Calculated properties

Within DFT-r2SCAN, Sc₅MgCu₄ [P4/mmm] is found to have a plasma frequency of 4.42 eV, a r.m.s. Fermi speed of 4.61 ×10⁵ m/s, a λ × ρ_0 of 12.1 ×10⁻¹⁶ Ω m², a smallest intraband plasma frequency of 3.68 eV, a max. plasma freq. of 4.74 eV and a figure of merit ρλ along the optimal transport axis of 10.5 ×10⁻¹⁶ Ω m².